{"formula": "gas-phase ligand exchange CoCp2 + Al(CH3)3 → Co(CH3)Cp + Al(CH3)2Cp", "xc": "transition-state theory with Eckart tunneling on ωB97M-V//ωB97X-D3(BJ)", "remark": "not checked against measurements; in ωB97M-V at 300 °C it's limited by the products' separation, so only an upper bound; needs a change of spin, so may be far slower; another path, which needs no crossing of spins, may set the rate", "log10 of the reaction probability per collision at 100 °C, quartet path, high-pressure limit": -11.6, "log10 of the reaction probability per collision at 200 °C, quartet path, high-pressure limit": -8.7, "log10 of the reaction probability per collision at 300 °C, quartet path, high-pressure limit": -7.2, "log10 of the reaction probability per collision at 400 °C, quartet path, high-pressure limit": -6.6}